{"compound": "tetragonal Sc5As4S", "space_group": "I4/m, tetragonal", "method": "DFT (r2SCAN)", "calculated energy gap [eV]": 0.00}
{"compound": "tetragonal Al8Rh", "space_group": "I4/mmm, tetragonal", "method": "DFT (PBEsol)", "calculated energy gap [eV]": 0.00}
{"compound": "ReWSe2S2", "system": "two-dimensional crystal", "method": "TASK", "calculated energy gap [eV]": 0.00}
{"compound": "V", "system": "(111) film, about 8 Å thick, with Ta for the outermost V", "method": "HISS", "calculated energy gap [eV]": 0.00}